## GdRuOs (space group No. 74)
r2SCAN results
ΔH_f: -0.2 eV/atom

## magnesium alanate (space group No. 3)
HSE06 results
calculated minimum direct band gap: 4.81 eV

## beryllium silicon nitride (space group No. 14)
r2SCAN results
ΔH_f: -1.3 eV/atom

## Sr2LuAsO6 (space group No. 12)
r2SCAN results
cell volume per atom: 13 A^3/atom